Simulation summary

[B2GP-PLYP-D3(BJ)//ωB97X-D3(BJ)] gas-phase dissociative ionization e⁻ + Mg(vinyl)Cl → Mg(vinyl) + Cl⁺ + 2 e⁻ (remark: not checked against measurements): thermochemical threshold energy at 0 K = 17.70 eV
[CCSD(T)//ωB97X-D3(BJ)] electron-impact cracking of ZnHF gas to ZnH⁺ + F + 2e⁻ (remark: not checked against measurements): thermochemical threshold energy at 0 K = 13.40 eV
[r²SCAN-D4//ωB97X-D3(BJ)] gas-phase dissociative electron attachment e⁻ + InH2(NEtMe) → InH(NEtMe) + H⁻ (remark: not checked against measurements): thermochemical threshold energy at 0 K = 2.22 eV
[PBE0-D3(BJ)//ωB97X-D3(BJ)] gas-phase ion-pair formation e⁻ + ZrCpCl3 → ZrCpCl2⁺ + Cl⁻ + e⁻ (remark: not checked against measurements): thermochemical threshold energy at 0 K = 8.03 eV
[r²SCAN-D4//ωB97X-D3(BJ)] the gas-phase ion-pair formation e⁻ + n-C4F9 → 1-C4F8⁺ + F⁻ + e⁻, parent molecule: nonafluorobutyl radical (remark: not checked against measurements): thermochemical threshold energy at 0 K = 9.36 eV
[PBE0-D3(BJ)//ωB97X-D3(BJ)] reaction C₄H₂(g) + e⁻ → C₂H⁺(g) + C₂H(g) + 2e⁻, parent molecule: butadiyne: thermochemical threshold energy at 0 K = 18.61 eV
[B2GP-PLYP-D3(BJ)//ωB97X-D3(BJ)] ion-pair dissociation of gaseous CI into C⁺ and I⁻ by electron impact (remark: not checked against measurements): thermochemical threshold energy at 0 K = 11.00 eV
[CCSD(T)//ωB97X-D3(BJ)] gas-phase dissociative electron attachment e⁻ + pyridine → C5H4N⁻ (SMILES [c]1ccncc1) + H (remark: not checked against measurements): thermochemical threshold energy at 0 K = 3.28 eV
[PBE0-D3(BJ)//ωB97X-D3(BJ)] gas-phase dissociative ionization e⁻ + SbCl2(OEt) → SbCl(OEt) + Cl⁺ + 2 e⁻ (remark: not checked against measurements): thermochemical threshold energy at 0 K = 16.52 eV
[ωB97M-V//ωB97X-D3(BJ)] the gas-phase dissociative ionization e⁻ + SiMe3(NiPr2) → SiMe3 + NiPr2⁺ (rearranged) + 2 e⁻ (remark: not checked against measurements): thermochemical threshold energy at 0 K = 9.13 eV
[CCSD(T)//ωB97X-D3(BJ)] electron-induced dipolar dissociation of gaseous AlH(NH₂)₂ into AlH(NH₂)⁺ and NH₂⁻ (remark: not checked against measurements): thermochemical threshold energy at 0 K = 10.75 eV
[ωB97M-V//ωB97X-D3(BJ)] the gas-phase dissociative electron attachment e⁻ + ScCl2Br → ScCl2⁻ + Br (remark: not checked against measurements): thermochemical threshold energy at 0 K = 2.77 eV
[PBE0-D3(BJ)//ωB97X-D3(BJ)] gas-phase dissociative electron attachment e⁻ + InMe2(CH2Ph) → InMe2⁻ + CH2Ph (remark: not checked against measurements): thermochemical threshold energy at 0 K = 0.98 eV
[r²SCAN-D4//ωB97X-D3(BJ)] dissociative attachment of a free electron to an isolated LiBr molecule producing Li and Br⁻ (remark: not checked against measurements): thermochemical threshold energy at 0 K = 0.85 eV
[B2GP-PLYP-D3(BJ)//ωB97X-D3(BJ)] gas-phase ion-pair formation e⁻ + ZrCl2(OiPr) → ZrCl2⁻ + OiPr⁺ (rearranged) + e⁻ (remark: not checked against measurements): thermochemical threshold energy at 0 K = 9.60 eV
[B2GP-PLYP-D3(BJ)//ωB97X-D3(BJ)] gas-phase dissociative electron attachment e⁻ + SiHMe → SiMe + H⁻ (remark: not checked against measurements): thermochemical threshold energy at 0 K = 2.62 eV